Computed values

Compound, System, Theory, Remark, Core-level Ga 2p binding-energy shift (relative to its element's mean in the defect-free film) [eV]
amorphous phase of InGaZnO4 (270 K/ps quench), "Ga atom (neighbours O at 1.79, 1.89, 1.94, 2.06 and 2.11 Å; nearest metal Ga at 2.97 Å; 2.51 Å from the defect) at interstitial H (charge +1; as a hydroxyl; nearest metals Ga at 2.5 Å, Ga at 2.6 Å, Ga at 2.7 Å, In at 2.8 Å and Zn at 2.8 Å)", LAK ΔSCF on r2SCAN geometries, "not checked against measurements; a learned potential made the glass; without the cell's charged background, about 0.2 eV higher per unit of positive charge", 0.34